PdNi2Zn3 (space group P4/mmm), (110) surface, 5.9 Å film
functional: r²SCAN
surface energy: 1.66 J/m2

trigonal Zr3S3Se2Te (space group #156)
functional: TM
remark: doubtful
N(E) within ~0.4 eV of EF: 0.226 states/eV per atom

tetragonal Al2AuTi3 (space group #123), (110) facet, t_film = 6.0 Å
functional: vdW-DF3-opt1
electron work function: 4.29 eV

SnAsTe3, 2D form
functional: HSE06
N(E) within ~0.4 eV of EF: 0.356 states/eV per atom

UCo (space group I213)
functional: HSE06
computed max. energy gap near EF: 0.202 eV
computed energy separation between the highest filled and lowest empty states: 0.202 eV

trigonal ordered Mg0.25Cd0.75S0.75Se0.25 (space group #156)
functional: MACE-MPA-0 (machine-learned potential)
cell volume per atom: 26.5 Å³/atom

Mo2VReTe8 (space group Imm2), neutral Te vacancy (site 2 of 4), 24-atom cell
functional: SCAN+rVV10
remark: doubtful: the moment doesn't fit the electron count, so bands are partly filled on this k-mesh
M_tot per cell: 1.373 Bohr magnetons
maximum site-projected spin moment: 1.032 Bohr magnetons

orthorhombic Pd2PtFe3 (space group #47), (110) facet, t_film = 6.5 Å
functional: BEEF-vdW
remark: doubtful
electron spin polarization in an energy window around EF: -61.92 %

tetragonal Ga2Rh2Sr (space group #139)
functional: TM
N(E) within ~0.4 eV of EF: 0.345 states/eV per atom

ZrNi2Al5 (space group I4/mmm)
functional: HSE06
N(E) within ~0.4 eV of EF: 0.232 states/eV per atom

orthorhombic La2Mg (space group #69)
functional: SCAN
N(E) within ~0.4 eV of EF: 1.142 states/eV per atom

1T-TaS2 (space group P-3m1), Pb substituting for Ta, 5.56% Pb
functional: r2SCAN+SOC
remark: doubtful: the cells may differ in a second way, such as a distortion that only some of them made, so their differences needn't come from the stated change
N(E) within ~0.4 eV of EF: 0.372 states/eV per atom

tetragonal ordered Co2FeSi0.75Ge0.25 (space group #123)
functional: PET-OMat-S (machine-learned potential)
remark: doubtful: it relaxed to a cell whose proportions differ from the given one's by over 8%
incompressibility: 185 GPa

tetragonal BiPdMg2 (space group #123), (110) facet, t_film = 7.0 Å
functional: LDA
N(E) within ~0.2 eV of EF: 0.286 states/eV per atom

tetragonal NbHf2CN2 (space group #107), (110) facet, t_film = 9.0 Å
functional: PBEsol
surface energy: 1.70 J/m2

tetragonal Pd2Pt2Co (space group #139)
functional: PBEsol
frequency of the lowest Γ-point optical mode (negative values denote imaginary frequencies): 77.04 1/cm